Simulation summary

## Hg2PF (R3m)
optB88-vdW results
density of states N(E) averaged over approximately EF ± 0.2 eV: 0.218 states/eV per atom

## AlSb (P6_3/mmc), at 0.5 GPa
PBE results
density of states N(E) averaged over approximately EF ± 0.2 eV: 0.381 states/eV per atom
Fermi velocity averaged over the Fermi surface: 8.310 10⁵ m/s
H − HWZ: 171.8 meV atom⁻¹

## AgCuSn (I4/mmm), -2.4% [110] uniaxial strain
LDA results
density of states N(E) averaged over approximately EF ± 0.2 eV: 0.312 states/eV per atom

## TiCr3O6 (R3), uniaxial [1-100] strain of +2%, laterally clamped
PBEsol results
remark: doubtful: the average over energy may be far from the value at the Fermi level itself, and can even change the other way
density of states N(E) averaged over approximately EF ± 0.2 eV: 0.387 states/eV per atom

## Li2NbSe2 (P-4m2), +0.8% biaxial strain parallel to (001)
PBEsol results
density of states N(E) averaged over approximately EF ± 0.2 eV: 0.742 states/eV per atom
energy relative to the unstrained structure: 0.360 meV atom⁻¹
⟨σ∥⟩ (tension positive): 0.431 GPa

## VW3 (Cmmm)
WC results
density of states N(E) averaged over approximately EF ± 0.2 eV: 0.473 states/eV per atom

## IrCu3 (Cmmm), cell parameters taken from CoCu3
PW91 results
density of states N(E) averaged over approximately EF ± 0.2 eV: 0.621 states/eV per atom
Fermi velocity averaged over the Fermi surface: 4.141 10⁵ m/s

## hcp Cd (P63/mmc)
vdW-DF-C09 results
density of states N(E) averaged over approximately EF ± 0.2 eV: 0.264 states/eV per atom
Fermi velocity averaged over the Fermi surface: 12.23 10⁵ m/s

## Ta5NbN3 (Cm), under biaxial strain of +2% in the (001) plane, other dimensions fixed
PBE results
density of states N(E) averaged over approximately EF ± 0.2 eV: 0.364 states/eV per atom
energy relative to the unstrained structure: 20.41 meV atom⁻¹
⟨σ∥⟩ (tension positive): 11.58 GPa

## SbCoO3 (P4mm), at 6 GPa
AM05 results
density of states N(E) averaged over approximately EF ± 0.2 eV: 0.414 states/eV per atom

## CaF2-type NiSi2
r2SCAN results
density of states N(E) averaged over approximately EF ± 0.2 eV: 0.272 states/eV per atom
Fermi velocity averaged over the Fermi surface: 6.752 10⁵ m/s

## hexagonal close-packed Pd, +2% biaxial strain parallel to (10-10)
rev-vdW-DF2 results
density of states N(E) averaged over approximately EF ± 0.2 eV: 2.285 states/eV per atom
Fermi velocity averaged over the Fermi surface: 2.540 10⁵ m/s
⟨σ∥⟩ (tension positive): 4.354 GPa